Simulation summary

MgTeO4 in P2/c, calculated at 600 K
functional: r²SCAN
phonon thermal conductivity in the a direction inside one 100 nm grain: 4.0 W/(m K)
lattice thermal conductivity along the b axis within a single 100 nm grain: 3.8 W/(m K)
κL along c in a single 100 nm grain: 5.5 W/(m K)

tetragonal FeCr2O4, calculated at 600 K
functional: r2SCAN+U
phonon thermal conductivity in the a direction inside one 100 nm grain: 5.7 W/(m K)
lattice thermal conductivity along the b axis within a single 100 nm grain: 5.7 W/(m K)
κL along c in a single 100 nm grain: 5.5 W/(m K)

Zr2Ni2AlSb in I-42d, calculated at 300 K
functional: r²SCAN
phonon thermal conductivity in the a direction inside one 100 nm grain: 7.3 W/(m K)
lattice thermal conductivity along the b axis within a single 100 nm grain: 7.3 W/(m K)
κL along c in a single 100 nm grain: 6.5 W/(m K)

Y2CoPdO6 in P21/c, at 300 K
functional: r2SCAN+U
phonon thermal conductivity in the a direction inside one 100 nm grain: 3.7 W/(m K)
lattice thermal conductivity along the b axis within a single 100 nm grain: 4.2 W/(m K)
κL along c in a single 100 nm grain: 3.6 W/(m K)